DFT results

Within DFT-r2SCAN, NiTi on amorphous HfO2 (remark: a learned potential made the glass; this method failed a lab check: effective work function on HfO₂) is found to have a metal gate effective work function of 3.62 eV. Within DFT-r2SCAN, SrTa on amorphous ZrO₂ (remark: a learned potential made the glass; this method failed a lab check: effective work function on HfO₂) is found to have a metal gate effective work function of 3.61 eV.